DFT results

Crystal & Symmetry & System & observed & Functional & Surface energy γ [J/m2] \\
\hline
hcp Cu (0001) & P6$_{3}$/mmc, no. 194 & slab thickness = 4.2 Å & Cu (Fm-3m): mean surface energy = 1.725 J/m² (crystal-vapor) & LDA & 2.2 \\